With HSE06, we obtain for the (1 1 0) KNa₂P surface in Fm3̄m (t_film = 10.1 Å) a calculated min. direct gap of 0.701 eV.
Calculations on the point defect Li_Te in beta-tellurium trioxide (1 out of 8) with r2SCAN yield an a-axis length of 4.931 Å, a cell parameter along the c axis of 13.21 Å, a mean distance between the dopant and its 6 nearest neighbours of 1.996 Å and a change in average atomic volume of 0.439 %.